First-principles data

| crystal | symmetry | case | method | remark | result |
|---|---|---|---|---|---|
| monoclinic Ga₂O₃ | - | In_Ga-Li_Ga complex, charge -1, spin 1/2, on the Ga site with 4 O at a mean 1.84 Å and the Ga site with 6 O at a mean 2.00 Å, about C1 symmetry, nucleus: Ga with 6 O at 1.84 to 2.12 Å, 4.21 Å from the atom with the most spin | PBEsol on HSE06 geometries | - | quadrupole coupling eQVzz/h of ⁶⁹Ga -22.8 MHz; net spin on the atom (in its Voronoi cell) 0.000 electrons |
| adsorbed AlH(CH₃)₂ → adsorbed Al(CH₃)₂ + adsorbed H on Al/Sc-terminated Al₃Sc(111) bearing 2.5 Me-amd ligands per nm² | - | 2.03 nm² cell, Me-amd: N,N'-dimethylacetamidinate | optB88-vdW//rev-vdW-DF2 | this method puts whole depositions too far uphill | reaction energy (each species adsorbed separately) -0.23 eV |
| saturated GaN(101̄0) with one Ga–NH₂ bond per topmost Ga and one N–H bond per topmost N | - | band of the wag of NH2 bonded to Ga (4 modes per cell) at the reacting site before the step N-H* + HfCl4 → N-HfCl3* + HCl, 1.0 nm² cell | r2SCAN+rVV10 | - | harmonic wavenumber of the band's lowest mode 691 cm-1; harmonic wavenumber of the band's highest mode 706 cm-1 |
| SiC | P63mc | S on C's site at the threading edge (a-type) dislocation, 4H polytype, Burgers vector 1/3⟨11-20⟩, line along [0001], glide plane (1-100), lowest core structure found, one defect per 10.1 Å of line | HSE06 on r2SCAN geometries | not checked against measurements | most stable charge state (at the core, Fermi level at mid-gap) 0.00 e; most stable charge state (in the bulk, Fermi level at mid-gap) 2 e; transition level above the bulk valence band (+1/0, at the core) 1.28 eV; transition level above the bulk valence band (+2/+1, in the bulk) 2.62 eV; transition level above the bulk valence band (+1/0, in the bulk) 2.75 eV |
| gas-phase ligand exchange MoO2(acac)2 + BH3 → MoH(O)2(acac) + BH2OC(CH3)(CHC(CH3)(O)) | - | acac: acetylacetonate | ωB97M-V//ωB97X-D3(BJ) | not checked against measurements | transition-state enthalpy at 298 K (relative to the separated reactants, singlet path, step 2 of 2) -13.5 kJ/mol |
| TiSi | Pnma | Ca diffusing by the vacancy mechanism, on Si's site, paired with a vacancy of Si, axes b < c < a | PBEsol on r2SCAN geometries | not checked against measurements; activation energies built on it missed their lab check | migration barrier (along [010]) 2.85 eV; upper bound on the migration barrier (within the (100) plane) 3.80 eV; upper bound on the migration barrier (in all three dimensions) 4.61 eV; top of the highest hop in which the guest moves (above the lowest guest-vacancy pair) 2.85 eV |
| reaction Mo((CH3)3CN)(N(CH3)2)2* → Mo(N(CH3)2)2* + (CH3)3CN* on Mo/Si-terminated tetragonal MoSi2(110) | - | - | RPBE//rev-vdW-DF2 | this method puts whole depositions too far uphill | reaction energy (each species adsorbed separately) -0.47 eV |
| single interstitial V atom in a-Si₃N₄ | - | charge 0, mean over cells' lowest sites | HSE06 on r2SCAN geometries | not checked against measurements; a learned potential made the glass; the guest binds to a flaw of the glass in some cells | solution energy (against a free V atom) -3.89 eV |
| 2H-WSe2 (P63/mmc) with Sn on 4.17% of the W sites (6.7×10²⁰ cm⁻³) | - | bulk layered crystal, periodic array of neutral dopants, at the undoped r2SCAN+rVV10 lattice, site symmetry -6m2, no spin-orbit coupling | TASK on r2SCAN+rVV10 geometries | not checked against measurements; another form is close in energy, and other methods may prefer it; the valence band edge is ill-defined | shift on doping of the lowest level into which the valence band edge splits (minority spin) -0.218 eV; spectral weight of the lowest level into which the valence band edge splits (minority spin) 54 %; shift on doping of the second-lowest level into which the valence band edge splits (minority spin) 0.071 eV; spectral weight of the second-lowest level into which the valence band edge splits (minority spin) 33 % |
| Te-doped BP (F-43m, 3.12% of P sites substituted, 1.3×10²¹ cm⁻³) | - | periodic array of neutral dopants, at the undoped r2SCAN lattice, no spin-orbit coupling | TASK on r2SCAN geometries | not checked against measurements | band velocity relative to the undoped band's (corrected for the array's band folding, at the Fermi surface) 0.99; spectral weight kept by the unfolded band (at the Fermi surface) 98 %; share of the band on Te (at the Fermi surface) 4.8 %; share of the band on the replaced atom before doping (at the Fermi surface) 1.9 % |
| decomposition of surface-bound HCOO to surface-bound CO₂ and hydrogen adatom on Ir(100) | - | - | rev-vdW-DF2 | - | C-H distance in the transition state (breaking bond) 1.28 Å; magnitude of the transition state's imaginary frequency (rigid slab) 142 cm-1; net Bader charge on the adsorbate in the transition state -0.75 e; zero-point correction to the forward barrier -0.14 eV |
| α-Al2O3 | R-3c | Hf on Al's site next to Hf on Al's site, charge -1, spin 1/2, about Ci symmetry, nucleus: Al with 6 O at 1.74 to 2.05 Å, 3.34 Å from the atom with the most spin, mean of 2 alike | PBEsol on HSE06 geometries | - | quadrupole coupling eQVzz/h of ²⁷Al -9.66 MHz; net spin on the atom (in its Voronoi cell) 0.004 electrons |